compound; space group; system; functional; remark; substitution energy [eV]
Sc4Pd2NiZn; R-3m; Ag substituting for Zn, 1 in 4; MACE-MPA-0 (machine-learned potential); -; 0.19
AgCuIn2Te4; I-42m; Cd-for-Ag substitution (Cd_Ag), 1 in 4; LDA; doubtful: it includes the strain energy of another functional's geometry; 0.00
triclinic niobium trisulfide; -; Bi-for-Nb substitution (Bi_Nb) (site 1 of 2), 1 in 8; LDA; doubtful: it includes the strain energy of another functional's geometry; 3.62
ZrTi4Ir; C2/m; Mo substituting for Ti (13-fold site), 1 in 24; r2SCAN; -; -0.01
Sc3SiC; Pm-3m; Pb-for-Si substitution (Pb_Si), 1 in 8; PBEsol; -; -0.07
YZnGa2; P4/mmm; Ca-for-Y substitution (Ca_Y), 1 in 8; PBEsol; -; 1.09
Al4PAsSb2; Amm2; Se-for-P substitution (Se_P), 1 in 4; HSE06; doubtful: it includes the strain energy of another functional's geometry; 0.56
Ti6Rh7Al16; Fm-3m; Cd substituting for Al (9-fold site), 1 in 16; rev-vdW-DF2; doubtful: it includes the strain energy of another functional's geometry; 2.14
CaPt4Si2; P42/mnm; Na-for-Ca substitution (Na_Ca), 1 in 4; MACE-MPA-0 (machine-learned potential); -; 1.66
C14 HfMn2; -; Zr-for-Hf substitution (Zr_Hf), 1 in 12; PET-OMat-S (machine-learned potential); -; 0.21
MgCoF5; C2/c; Sb-for-Mg substitution (Sb_Mg), 1 in 8; r2SCAN; not the ground state; 3.82
Pb2CdSnSe4; P2/m; Al-for-Cd substitution (Al_Cd), 1 in 4; HSE06; doubtful: it includes the strain energy of another functional's geometry; 0.25
SnGe11; P-4m2; Al-for-Ge substitution (Al_Ge) (site 1 of 6), 1 in 44; PBEsol; -; 0.19
AlB2-type tantalum diboride; -; Au-for-Ta substitution (Au_Ta), 1 in 24; r2SCAN; -; 5.30
MgPtPd2; P4/mmm; Au-for-Pd substitution (Au_Pd), 1 in 16; r²SCAN+rVV10+SOC; doubtful: it includes the strain energy of another functional's geometry; -0.04
Cs2KRhF6; Fm-3m; Rb substituting for K, 1 in 4; PET-OMat-S (machine-learned potential); -; 0.26
Ca2MgO3; Immm; P substituting for O (site 2 of 2), 1 in 15; r²SCAN+rVV10; -; 7.22
Ba2WO5; Pnma; P-for-O substitution (P_O) (site 3 of 4), 1 in 20; HSE06; doubtful: it includes the strain energy of another functional's geometry; 6.57
La6NbO12; R-3; Sr-for-La substitution (Sr_La), 1 in 12; vdW-DF3-opt1; doubtful: it includes the strain energy of another functional's geometry; 3.81
Ga6NP3As2; Pm; Hg-for-Ga substitution (Hg_Ga) (site 5 of 6), 1 in 12; HSE06; doubtful: it includes the strain energy of another functional's geometry; 1.50
silver thioarsenate (Ag3AsS4); Pmn21; W-for-Ag substitution (W_Ag) (site 2 of 2), 1 in 12; MACE-MPA-0 (machine-learned potential); -; -1.15
epsilon-tricobalt nitride; -; Br-for-N substitution (Br_N), 1 in 6; HSE06; doubtful: the cell isn't fully relaxed; 1.32
Sr3Zn2Sn2; C2/m; Ca-for-Sr substitution (Ca_Sr) (12-fold site), 1 in 15; r2SCAN; -; 0.18
L12 Ni3Ge; Pm-3m; Be substituting for Ni, 1 in 24; PBEsol; -; -0.11
LaRh2B2N; I4/mmm; Cl-for-N substitution (Cl_N), 1 in 5; SevenNet-l3i5 (machine-learned potential); -; 1.12
A15 niobium-tin; -; Ca-for-Nb substitution (Ca_Nb), 1 in 24; HSE06; -; 1.77
Fe7GaN2; Fm-3m; S-for-N substitution (S_N), 1 in 8; r2SCAN; doubtful: it includes the strain energy of another functional's geometry; 1.75
Mg7Ga4; P-6m2; Sn-for-Ga substitution (Sn_Ga) (11-fold site), 1 in 12; r²SCAN+SOC; -; 0.14
calcium orthostannate (Ca2SnO4); Imma; vanadium-for-Sn substitution, 1 in 4; HSE06; -; -2.59
InGa3P3As; Cm; Sb-for-P substitution (Sb_P) (site 2 of 4), 1 in 12; MACE-MPA-0 (machine-learned potential); -; 0.74
Ag7In; Fm-3m; Al substituting for In, 1 in 4; BEEF-vdW; doubtful: it includes the strain energy of another functional's geometry; 0.00
Mn2CoAl; F-43m; Li substituting for Co, 1 in 8; PET-OMat-S (machine-learned potential); -; 1.08